First-principles data

crystal & symmetry & case & functional & remark & result \\
\hline
BeCd3S2Se2 & R3m & - & PBEsol & - & hole eff. mass (directional harmonic avg.) 0.316 mₑ; isotropic shear modulus μ (Hill approximation) 18.69 GPa; Hill-averaged Young's modulus 50.82 GPa; C11 83.03 GPa; C12 43.99 GPa \\
Sr₃Sc₂O₆ & I4/mmm & - & PBEsol & - & hole eff. mass (directional harmonic avg.) 1.257 mₑ \\
C₂H₆Hg & P2₁/c & at 0.5 GPa & rev-vdW-DF2 & doubtful & hole eff. mass (directional harmonic avg.) 1.919 mₑ \\
Na2MgZrSeS3 & C2/m & C2/m order with 50% unlike pairs & r2SCAN & - & hole eff. mass (directional harmonic avg.) 0.621 mₑ; total energy with respect to the Pm-ordered phase -5.109 meV/atom \\